Computed values

* KNaSn4 (F-43m): r²SCAN computed E_g 0.0 eV
* Cs2BeInBr5 (I4/mcm): HSE computed E_g 4.1 eV
* sodium peroxydisulfate (P-1): HSE computed E_g 6.1 eV
* K3BaVS5 (P63mc): HSE computed E_g 0.9 eV